First-principles data

## molybdenite (MoS2) (P63/mmc), N-W pair (N(S)–W(Mo)), 2H polytype, at the measured lattice, charge -1, Cs symmetry, local vibrational mode: the highest of 4
DFT (PBEsol) results
ω_harm: 590 cm^-1

## monoclinic Ga2O3, Be-Li pair (Be(Ga)–Li(i)), charge 0, at a 4-fold site of Ga, Cs symmetry, local vibrational mode: the highest of 2
r2SCAN meta-GGA results
remark: its lab check passed, but had no case like this
ω_harm: 978 cm^-1

## pristine Mo(110), band of the antisymmetric deformation of CH3 bonded to Al and Mo (mixed with the antisymmetric deformation of CH3 bonded to Al; the higher in wavenumber of 2 such; one mode per cell) at the reacting site after the step AlMe3 → AlMe2* + Me*, 1.1 nm² cell
rev-vdW-DF2 results
remark: such values missed their lab check in r2SCAN+rVV10; the product may have lower forms
harmonic vibrational wavenumber ν̃: 1381 cm^-1

## hydroxylated (-111)-oriented monoclinic HfO2 surface with 2.3 × 10¹⁴ terminal and 2.3 × 10¹⁴ bridging OH per cm², band of the O-H stretch of hydrogen-bonded OH bonded to two Hf (the higher in wavenumber of 2 such; one mode per cell) at the reacting site before the step O-H* + O-MoO2Cl* → (O)2MoO2* + HCl (earlier: MoO2Cl2 binds at O-H and loses Cl as HCl), 1.3 nm² cell
r²SCAN+rVV10 results
remark: such values missed their lab check in r2SCAN+rVV10; other bonds also changed, which the equation doesn't show
harmonic vibrational wavenumber ν̃: 3670 cm^-1
ω_harm (D in place of H): 2671 cm^-1

## amorphous SiO2 with 4.1 OH/nm², band of the antisymmetric C-H stretch of CH3 bonded to N (mixed with the antisymmetric C-H stretch of CH3 bonded to C; the higher in wavenumber of 2 such; 2 modes per cell) at the reacting site before the step (O)2Hf(NEtMe)2* + H2O → (O)2Hf(NEtMe)(OH)* + HNEtMe (earlier: Hf(NEtMe)4 binds at O-H and loses NEtMe as HNEtMe, then the grafted group loses NEtMe as HNEtMe to another O-H), 1.5 nm² cell
r²SCAN+rVV10 results
remark: such values missed their lab check in r2SCAN+rVV10; one small patch, and a learned potential made the glass
intensity-weighted band centre (harmonic): 3095 cm^-1
0→1 transition wavenumber (Morse oscillator estimate): 2961 cm^-1
ω_harm (D in place of H): 2289 cm^-1

## wurtzite GaN (P63mc), B on Ga's site next to interstitial F, charge 0, C1 but nearly Cs symmetry, local vibrational mode: the 2nd highest of 7
PBEsol at r²SCAN's lattice results
ω_harm: 794 cm^-1

## monoclinic ZrO2, Ge-O pair (Ge(Zr)–O(i)), charge +2, at a 3-fold site of O, C1 symmetry, local vibrational mode: the highest of 2, mainly a stretch of O-O
RPBE at r²SCAN's lattice results
remark: its lab check passed, but had no case like this
ω_harm: 842 cm^-1

## pristine Ru(0001), band of the rock of CH3 bonded to three Ru (the higher in wavenumber of 2 such; one mode per cell) at the reacting site after the step AlMe2(OiPr) → AlMe(OiPr)* + Me*, 1.0 nm² cell
DFT (PBEsol) results
remark: such values missed their lab check in r2SCAN+rVV10; the product may have lower forms
harmonic vibrational wavenumber ν̃: 480 cm^-1

## pristine Ni(111), band of the Mo-Cl stretch of Cl bonded to Mo (one mode per cell) at the reacting site after the step MoO2Cl2 → MoO2Cl* + Cl*, 0.8 nm² cell
r²SCAN+rVV10 results
remark: such values missed their lab check in r2SCAN+rVV10; the product may have lower forms
harmonic vibrational wavenumber ν̃: 414 cm^-1

## Si(110) slab with H atoms on the remaining surface sites, band of the Si-H stretch of SiH bonded to three Si (2 modes per cell) at the reacting site after the step SiH2Cl2(g) → SiH2Cl* + Cl* (at two bonded surface atoms (bare Si and bare Si)), 1.3 nm² cell
r²SCAN+rVV10 results
remark: the product may have lower forms
harmonic vibrational frequency for an electric field normal to the surface: 2179 cm^-1
band position (harmonic, electric vector parallel to the surface): 2173 cm^-1

## zinc blende GaAs (F-43m), O-Zn pair (O(As)–Zn(Ga)), charge 0, C3v symmetry, local vibrational mode: the highest of 2, 2-fold degenerate
PBEsol at r²SCAN's lattice results
vibrational wavenumber in the harmonic approximation using a cell with 64 sites and a single k point: 385 cm^-1

## alpha-Al2O3 (R-3c), C on Al's site next to Cl on O's site, charge +1, C1 symmetry, local vibrational mode: the highest of 3, mainly a stretch of O-C
RPBE at r²SCAN's lattice results
remark: its lab check passed, but had no case like this
ω_harm: 1137 cm^-1

## wurtzite ZnO (P63mc), Si-Sn pair (Si(Zn)–Sn(Zn)), charge +2, Cs symmetry, local vibrational mode: the highest of 6, mainly a stretch of O-Si
RPBE at r²SCAN's lattice results
remark: its lab check passed, but had no case like this
ω_harm: 880 cm^-1

## β-Si3N4(0001) with 6.0 NH2 and 6.0 NH per nm², band of the N-H stretch of weakly hydrogen-bonded NH bonded to Hf and Si (one mode per cell) at the reacting site after the step N-Hf(NH2)(NEtMe)2* + NH3 → N-Hf(NH2)2(NEtMe)* + HNEtMe (earlier: Hf(NEtMe)4 binds at N-H and loses NEtMe as HNEtMe, then NH3 replaces the grafted group's NEtMe with NH2, releasing HNEtMe), 1.5 nm² cell
DFT (PBEsol) results
remark: such values missed their lab check in r2SCAN+rVV10; the product may have lower forms
harmonic vibrational wavenumber ν̃: 3425 cm^-1

## pristine Al(111), band of the rock of CH2 bonded to C and Ru (mixed with the rock of CH3 bonded to C; twist of CH2 bonded to C and Ru; the lower in wavenumber of 2 such; one mode per cell) at the reacting site after the step Ru(dmbd)(CO)3 → Ru(dmbd)(CO)2* + CO* (dmbd = 2,3-dimethylbutadiene), 1.1 nm² cell
r²SCAN+rVV10 results
remark: such values missed their lab check in r2SCAN+rVV10; the product may have lower forms
harmonic vibrational wavenumber ν̃: 1013 cm^-1
ω_harm (D in place of H): 809 cm^-1

## 3C-SiC (F-43m), C on Si's site next to a vacancy of Si, 3C polytype, charge -1, Cs symmetry, local vibrational mode: the highest of 3, mostly of atoms other than the defect's C, in a phonon gap
PBEsol at r²SCAN's lattice results
remark: its lab check passed, but had no case like this
ω_harm: 710 cm^-1